DFT results

* NH2/NH-terminated β-Si3N4(0001) (6.0 and 6.0 nm⁻², respectively), etch step (*N)2(*NH)Si(NH2) + HF(g) → (*N)(*NH)SiF(NH2) + *NH (HF breaking the Si-N back bond (to *N)), 1.50 nm² cell: RPBE//r2SCAN+rVV10 (remark: r2SCAN+rVV10 missed its lab check on barriers; a higher saddle may lie on the way) reverse barrier 1.53 eV
* InGaZnO4 (amorphous, quench rate = 3 K/ps), O atom (neighbours Ga at 1.87 Å (which has 4 O), In at 2.15 Å (6 O), In at 2.16 Å (4 O); 2.44 Å from the defect) at interstitial H (charge -1; as H on metal; nearest metals Ga at 1.8 Å, In at 1.9 Å, Ga at 2.6 Å, In at 2.8 Å and Zn at 3.5 Å): r2SCAN ΔSCF (remark: not checked against measurements; a learned potential made the glass; usually not the lowest form at this charge; includes a lasting rearrangement of the glass; without the cell's charged background, about 0.2 eV higher per unit of positive charge) O 1s core-level binding energy shift relative to the O average in the defect-free film -0.64 eV